First-principles data

| Compound | Case | Method | Remark | Initial-state contribution to the O 1s binding energy shift from the average over O atoms in the defect-free film [eV] | Defect-induced initial-state shift in the O 1s binding energy of the same atom [eV] |
|---|---|---|---|---|---|
| amorphous oxide with a metal composition of In:Ga:Zn = 2:3:1 | O atom (bonded to 2 In and 1 Ga; 3.56 Å from the defect) at an O vacancy with one H 2.9 Å away (charge -1; as H on metal; the missing O was bonded to 1 In and 2 Ga; the metals nearest to the vacant site are Ga at 1.4 Å, Ga at 1.6 Å, In at 2.2 Å, Ga at 2.8 Å and Ga at 3.5 Å) | r²SCAN | not checked against measurements; a learned potential made the glass; metals trap two of the electrons, and in HSE06 such forms are almost never as stable as charge +1; without the cell's charged background, about 0.2 eV higher per unit of positive charge; with the core hole its sign may differ | 0.27 | 0.02 |
| amorphous indium gallium oxide with an atomic In:Ga ratio of 2:1 | O atom (bonded to 2 In and 1 Ga; 2.37 Å from the defect) at an O vacancy (charge +2; the missing O was bonded to 4 In; nearest metals In at 1.8 Å, In at 2.3 Å, In at 2.5 Å, In at 2.8 Å and Ga at 3.5 Å) | r²SCAN | not checked against measurements; a learned potential made the glass; includes a lasting rearrangement of the glass; without the cell's charged background, about 0.2 eV higher per unit of positive charge; with the core hole its sign may differ | 0.29 | 0.65 |
| amorphous In-Ga-Zn oxide (In:Ga:Zn = 2:1:3) | O atom (bonded to 1 Ga and 3 Zn; 2.79 Å from the defect) at interstitial H (charge -1; as H on metal; nearest metals Ga at 1.6 Å, In at 2.1 Å, In at 2.9 Å, Zn at 3.4 Å and Ga at 3.7 Å) | r²SCAN | not checked against measurements; a learned potential made the glass; usually not the lowest form at this charge; includes a lasting rearrangement of the glass; without the cell's charged background, about 0.2 eV higher per unit of positive charge; with the core hole its sign may differ | 0.76 | 0.04 |
| amorphous oxide with a metal composition of In:Ga:Zn = 1:1:4 | O atom (bonded to 4 Zn; 2.58 Å from the defect) at an O vacancy (charge 0; the missing O was bonded to 4 Zn; nearest metals Zn at 1.6 Å, Zn at 1.9 Å, Zn at 1.9 Å, Zn at 3.0 Å and In at 3.6 Å) | r²SCAN | not checked against measurements; a learned potential made the glass; with the core hole its sign may differ | 0.06 | 0.07 |
| amorphous indium zinc oxide with an atomic In:Zn ratio of 5:1 | O atom (bonded to 4 In; 3.39 Å from the defect) at an O vacancy (charge +2; the missing O was bonded to 3 In and 1 Zn; nearest metals Zn at 2.1 Å, In at 2.4 Å, In at 2.5 Å, In at 2.6 Å and In at 3.1 Å) | r²SCAN | not checked against measurements; a learned potential made the glass; without the cell's charged background, about 0.2 eV higher per unit of positive charge; with the core hole its sign may differ | 0.27 | 0.08 |
| amorphous In-Zn oxide (In:Zn = 1:3) | O atom (bonded to 1 In and 2 Zn; 1.99 Å from the defect) at interstitial H (charge -1; as a hydroxyl; nearest metals Zn at 2.4 Å, Zn at 2.9 Å, In at 2.9 Å, Zn at 2.9 Å and In at 3.0 Å) | r²SCAN | not checked against measurements; a learned potential made the glass; it may ionize in a larger cell; metals trap two of the electrons, and in HSE06 such forms are almost never as stable as charge +1; includes a lasting rearrangement of the glass; without the cell's charged background, about 0.2 eV higher per unit of positive charge; with the core hole its sign may differ | 0.09 | 0.27 |
| amorphous gallium zinc oxide with an atomic Ga:Zn ratio of 1:5 | O atom (bonded to 4 Zn; 2.90 Å from the defect) at an O vacancy holding two H (charge 0; as two H on metals; the missing O was bonded to 1 Ga and 3 Zn; nearest metals Ga at 1.8 Å, Zn at 2.0 Å, Zn at 2.7 Å, Zn at 2.8 Å and Zn at 3.1 Å) | r²SCAN | not checked against measurements; a learned potential made the glass; with the core hole its sign may differ | -0.50 | -0.14 |
| amorphous oxide with a metal composition of In:Ga:Zn = 1:4:1 | O atom (bonded to 1 In, 2 Ga and 1 Zn; 2.61 Å from the defect) at interstitial H (charge -1; as H on metal; nearest metals Zn at 1.8 Å, In at 1.9 Å, Ga at 2.9 Å, Zn at 2.9 Å and In at 3.1 Å) | r²SCAN | not checked against measurements; a learned potential made the glass; usually not the lowest form at this charge; without the cell's charged background, about 0.2 eV higher per unit of positive charge; with the core hole its sign may differ | -0.26 | -0.21 |
| amorphous indium gallium oxide with an atomic In:Ga ratio of 1:1 | O atom (bonded to 1 In and 2 Ga; 2.85 Å from the defect) at an O vacancy (charge 0; the missing O was bonded to 3 In and 1 Ga; nearest metals Ga at 1.6 Å, In at 2.1 Å, In at 2.6 Å, In at 2.6 Å and Ga at 3.6 Å) | r²SCAN | not checked against measurements; a learned potential made the glass; with the core hole its sign may differ | 0.50 | -0.16 |
| amorphous indium gallium oxide with an atomic In:Ga ratio of 3:1 | O atom (of a hydroxyl; neighbours In at 2.16 Å (which has 6 O), In at 2.24 Å (4 O); H at 0.973 Å; 0.97 Å from the defect) at interstitial H (charge -1; as a hydroxyl; nearest metals In at 2.5 Å, Ga at 2.7 Å, In at 2.8 Å, In at 2.8 Å and In at 3.1 Å) | r²SCAN | not checked against measurements; a learned potential made the glass; metals trap two of the electrons, and in HSE06 such forms are almost never as stable as charge +1; without the cell's charged background, about 0.2 eV higher per unit of positive charge; with the core hole its sign may differ | 0.17 | 0.14 |
| amorphous oxide with a metal composition of In:Ga:Zn = 3:1:1 | O atom (bonded to 3 In and 1 Ga; 2.81 Å from the defect) at an O vacancy holding one H (charge +1; as H on metal; the missing O was bonded to 4 In; nearest metals In at 2.1 Å, In at 2.2 Å, In at 2.6 Å, In at 2.6 Å and In at 3.7 Å) | r²SCAN | not checked against measurements; a learned potential made the glass; without the cell's charged background, about 0.2 eV higher per unit of positive charge; with the core hole its sign may differ | 0.87 | 0.24 |
| amorphous gallium zinc oxide with an atomic Ga:Zn ratio of 1:2 | O atom (bonded to 1 Ga and 3 Zn; 3.47 Å from the defect) at an O vacancy (charge +2; the missing O was bonded to 1 Ga and 3 Zn; nearest metals Zn at 2.1 Å, Ga at 2.3 Å, Zn at 2.5 Å, Zn at 2.7 Å and Zn at 2.9 Å) | r²SCAN | not checked against measurements; a learned potential made the glass; includes a lasting rearrangement of the glass; without the cell's charged background, about 0.2 eV higher per unit of positive charge; with the core hole its sign may differ | 0.25 | 0.07 |
| InGaZnO4 (amorphous, quench rate = 270 K/ps) | O atom (bonded to 1 In and 3 Zn; 3.78 Å from the defect) at two interstitial H from a split H2 (charge 0; as one H on metal and a hydroxyl; the metals nearest to either H are Zn at 1.7 Å, In at 2.1 Å, Zn at 2.5 Å, Zn at 2.5 Å and In at 2.7 Å) | r²SCAN | not checked against measurements; a learned potential made the glass; with the core hole its sign may differ | 0.19 | 0.26 |
| amorphous indium zinc oxide with an atomic In:Zn ratio of 2:1 | O atom (bonded to 2 In and 2 Zn; 3.42 Å from the defect) at interstitial H (charge +1; as a hydroxyl; nearest metals Zn at 2.4 Å, In at 2.8 Å, In at 2.8 Å, In at 2.9 Å and In at 3.2 Å) | r²SCAN | not checked against measurements; a learned potential made the glass; without the cell's charged background, about 0.2 eV higher per unit of positive charge; with the core hole its sign may differ | 0.41 | 0.27 |
| amorphous oxide with a metal composition of In:Ga:Zn = 1:1:2 | O atom (bonded to 1 Ga and 3 Zn; to 2 Ga and 1 Zn without the defect; 2.22 Å from the defect) at an O vacancy with one H 3.7 Å away (charge -1; as H on metal; the missing O was bonded to 2 Ga and 1 Zn; the metals nearest to the vacant site are Zn at 1.4 Å, In at 1.9 Å, Zn at 2.3 Å, Ga at 3.0 Å and Zn at 3.3 Å) | r²SCAN | not checked against measurements; a learned potential made the glass; metals trap two of the electrons, and in HSE06 such forms are almost never as stable as charge +1; without the cell's charged background, about 0.2 eV higher per unit of positive charge; with the core hole its sign may differ | -0.01 | -0.15 |
| amorphous oxide with a metal composition of In:Ga:Zn = 3:2:1 | O atom (bonded to 3 In and 1 Ga; 2.49 Å from the defect) at an O vacancy (charge 0; the missing O was bonded to 2 In, 1 Ga and 1 Zn; nearest metals In at 1.7 Å, Ga at 1.8 Å, Zn at 2.2 Å, In at 2.4 Å and In at 3.4 Å) | r²SCAN | not checked against measurements; a learned potential made the glass; with the core hole its sign may differ | 0.28 | 0.36 |
| amorphous oxide with a metal composition of In:Ga:Zn = 4:1:1 | O atom (neighbours Ga at 1.86 Å (which has 4 O), In at 2.06 Å (6 O), In at 2.17 Å (6 O); 3.73 Å from the defect) at an O vacancy with one H 4.1 Å away (charge -1; as H on metal; the missing O was bonded to 3 In and 1 Ga; the metals nearest to the vacant site are In at 1.6 Å, In at 1.7 Å, In at 2.5 Å, In at 3.3 Å and In at 3.4 Å) | r²SCAN | not checked against measurements; a learned potential made the glass; it may ionize in a larger cell; metals trap two of the electrons, and in HSE06 such forms are almost never as stable as charge +1; without the cell's charged background, about 0.2 eV higher per unit of positive charge; with the core hole its sign may differ | -0.55 | -0.92 |
| amorphous gallium zinc oxide with an atomic Ga:Zn ratio of 5:1 | O atom (neighbours Ga at 1.89 Å (which has 4 O), Ga at 1.92 Å (5 O), Zn at 1.92 Å (4 O); H at 2.25 Å; 2.25 Å from the defect) at interstitial H (charge -1; as H on metal; nearest metals Ga at 1.6 Å, Ga at 1.7 Å, Ga at 2.8 Å, Ga at 3.0 Å and Ga at 3.1 Å) | r²SCAN | not checked against measurements; a learned potential made the glass; usually not the lowest form at this charge; without the cell's charged background, about 0.2 eV higher per unit of positive charge; with the core hole its sign may differ | -0.79 | -0.66 |
| amorphous indium gallium oxide with an atomic In:Ga ratio of 1:5 | O atom (bonded to 3 Ga; to 2 Ga without the defect; 2.53 Å from the defect) at interstitial H (charge -1; as H on metal; nearest metals Ga at 1.5 Å, In at 2.5 Å, Ga at 2.8 Å, Ga at 2.9 Å and Ga at 3.2 Å) | r²SCAN | not checked against measurements; a learned potential made the glass; usually not the lowest form at this charge; without the cell's charged background, about 0.2 eV higher per unit of positive charge; with the core hole its sign may differ | -0.24 | 0.11 |
| amorphous In2O3 (a-In2O3) | O atom (bonded to 3 In; 3.61 Å from the defect) at an O vacancy holding one H (charge +1; as H on metal; the missing O was bonded to 4 In; nearest metals In at 2.0 Å, In at 2.1 Å, In at 2.2 Å, In at 2.9 Å and In at 3.5 Å) | r²SCAN | not checked against measurements; a learned potential made the glass; without the cell's charged background, about 0.2 eV higher per unit of positive charge; with the core hole its sign may differ | -0.13 | -0.02 |
| amorphous In-Ga-Zn oxide (In:Ga:Zn = 5:1:3) | O atom (bonded to 2 In and 2 Zn; 3.37 Å from the defect) at an O vacancy holding one H (charge -1; as H on metal; the missing O was bonded to 1 In, 1 Ga and 1 Zn; nearest metals Zn at 1.5 Å, In at 2.1 Å, Ga at 2.5 Å, Zn at 3.3 Å and Zn at 3.4 Å) | r²SCAN | not checked against measurements; a learned potential made the glass; it may ionize in a larger cell; metals trap two of the electrons, and in HSE06 such forms are almost never as stable as charge +1; without the cell's charged background, about 0.2 eV higher per unit of positive charge; with the core hole its sign may differ | -0.38 | -0.60 |
| amorphous indium zinc oxide with an atomic In:Zn ratio of 1:2 | O atom (bonded to 1 In and 4 Zn; to 1 In and 3 Zn without the defect; 3.07 Å from the defect) at an O vacancy (charge 0; the missing O was bonded to 2 In and 2 Zn; nearest metals Zn at 1.5 Å, Zn at 1.6 Å, In at 2.3 Å, In at 2.6 Å and Zn at 2.9 Å) | r²SCAN | not checked against measurements; a learned potential made the glass; with the core hole its sign may differ | 0.25 | 0.09 |
| amorphous indium zinc oxide with an atomic In:Zn ratio of 1:1 | O atom (neighbours Zn at 1.93 Å (which has 4 O), Zn at 1.94 Å (3 O), Zn at 2.15 Å (4 O), In at 2.22 Å (5 O); 2.66 Å from the defect) at an O vacancy holding one H (charge +1; as H on metal; the missing O was bonded to 1 In and 3 Zn; nearest metals In at 1.8 Å, Zn at 2.1 Å, Zn at 2.3 Å, Zn at 3.1 Å and Zn at 3.3 Å) | r²SCAN | not checked against measurements; a learned potential made the glass; includes a lasting rearrangement of the glass; without the cell's charged background, about 0.2 eV higher per unit of positive charge; with the core hole its sign may differ | 0.15 | 0.65 |
| amorphous gallium zinc oxide with an atomic Ga:Zn ratio of 1:1 | O atom (bonded to 1 Ga and 2 Zn; 3.55 Å from the defect) at an O vacancy (charge +2; the missing O was bonded to 2 Ga and 1 Zn; nearest metals Ga at 2.0 Å, Ga at 2.1 Å, Zn at 2.5 Å, Ga at 3.3 Å and Ga at 3.4 Å) | r²SCAN | not checked against measurements; a learned potential made the glass; without the cell's charged background, about 0.2 eV higher per unit of positive charge; with the core hole its sign may differ | -0.23 | -0.10 |
| amorphous oxide with a metal composition of In:Ga:Zn = 4:2:3 | O atom (bonded to 1 In and 2 Ga; 2.92 Å from the defect) at an O vacancy holding one H (charge -1; as H on metal; the missing O was bonded to 2 In and 2 Zn; nearest metals In at 1.7 Å, In at 2.1 Å, Zn at 2.3 Å, Zn at 2.3 Å and In at 3.2 Å) | r²SCAN | not checked against measurements; a learned potential made the glass; metals trap two of the electrons, and in HSE06 such forms are almost never as stable as charge +1; without the cell's charged background, about 0.2 eV higher per unit of positive charge; with the core hole its sign may differ | 0.04 | -0.33 |
| amorphous Ga2O3 (a-Ga2O3) | O atom (bonded to 3 Ga; 1.54 Å from the defect) at interstitial H (charge +1; as a hydroxyl; nearest metals Ga at 2.3 Å, Ga at 2.4 Å, Ga at 2.4 Å, Ga at 2.5 Å and Ga at 2.9 Å) | r²SCAN | not checked against measurements; a learned potential made the glass; without the cell's charged background, about 0.2 eV higher per unit of positive charge; with the core hole its sign may differ | 0.11 | 0.47 |
| amorphous oxide with a metal composition of In:Ga:Zn = 3:1:2 | O atom (bonded to 2 In and 2 Zn; 2.50 Å from the defect) at an O vacancy with one H 2.3 Å away (charge -1; as H on metal; the missing O was bonded to 3 In and 1 Ga; the metals nearest to the vacant site are Ga at 1.8 Å, In at 2.1 Å, In at 2.3 Å, In at 2.7 Å and Zn at 3.0 Å) | r²SCAN | not checked against measurements; a learned potential made the glass; the structure isn't a minimum in HSE06; it may ionize in a larger cell; metals trap two of the electrons, and in HSE06 such forms are almost never as stable as charge +1; without the cell's charged background, about 0.2 eV higher per unit of positive charge; with the core hole its sign may differ | -0.70 | -0.23 |
| amorphous oxide with a metal composition of In:Ga:Zn = 1:3:2 | O atom (bonded to 1 Ga and 2 Zn; to 1 Ga and 3 Zn without the defect; 2.84 Å from the defect) at an O vacancy holding one H (charge +1; as H on metal; the missing O was bonded to 1 Ga and 3 Zn; nearest metals Zn at 1.9 Å, Zn at 1.9 Å, Ga at 2.4 Å, Zn at 3.0 Å and Ga at 3.4 Å) | r²SCAN | not checked against measurements; a learned potential made the glass; without the cell's charged background, about 0.2 eV higher per unit of positive charge; with the core hole its sign may differ | -0.50 | -0.86 |
| amorphous oxide with a metal composition of In:Ga:Zn = 2:1:1 | O atom (bonded to 2 In and 1 Ga; 3.64 Å from the defect) at an O vacancy (charge +2; the missing O was bonded to 3 In and 1 Zn; nearest metals In at 2.2 Å, In at 2.4 Å, In at 2.4 Å, Zn at 2.9 Å and Ga at 3.5 Å) | r²SCAN | not checked against measurements; a learned potential made the glass; includes a lasting rearrangement of the glass; without the cell's charged background, about 0.2 eV higher per unit of positive charge; with the core hole its sign may differ | 0.13 | 0.05 |
| amorphous In-Ga-Zn oxide (In:Ga:Zn = 1:2:1) | O atom (bonded to 1 In, 1 Ga and 1 Zn; to 1 In, 1 Ga and 2 Zn without the defect; 3.19 Å from the defect) at an O vacancy (charge +2; the missing O was bonded to 2 Ga and 1 Zn; nearest metals Ga at 1.9 Å, Zn at 2.3 Å, Ga at 2.6 Å, Zn at 3.2 Å and Zn at 3.2 Å) | r²SCAN | not checked against measurements; a learned potential made the glass; without the cell's charged background, about 0.2 eV higher per unit of positive charge; with the core hole its sign may differ | -0.52 | -0.41 |
| amorphous gallium zinc oxide with an atomic Ga:Zn ratio of 2:1 | O atom (neighbours Ga at 1.79 Å (which has 4 O), Ga at 1.82 Å (5 O); 3.53 Å from the defect) at an O vacancy with one H 3.0 Å away (charge -1; as H on metal; the missing O was bonded to 2 Ga and 2 Zn; the metals nearest to the vacant site are Ga at 1.1 Å, Ga at 1.7 Å, Zn at 2.5 Å, Ga at 3.2 Å and Zn at 3.4 Å) | r²SCAN | not checked against measurements; a learned potential made the glass; metals trap two of the electrons; includes a lasting rearrangement of the glass; without the cell's charged background, about 0.2 eV higher per unit of positive charge; with the core hole its sign may differ | -0.98 | -0.75 |
| amorphous oxide with a metal composition of In:Ga:Zn = 5:1:6 | O atom (bonded to 1 Ga and 2 Zn; 3.37 Å from the defect) at an O vacancy (charge +2; the missing O was bonded to 1 In and 3 Zn; nearest metals Zn at 2.2 Å, In at 2.3 Å, Zn at 2.3 Å, Zn at 2.9 Å and Zn at 3.7 Å) | r²SCAN | not checked against measurements; a learned potential made the glass; includes a lasting rearrangement of the glass; without the cell's charged background, about 0.2 eV higher per unit of positive charge; with the core hole its sign may differ | 0.20 | 0.49 |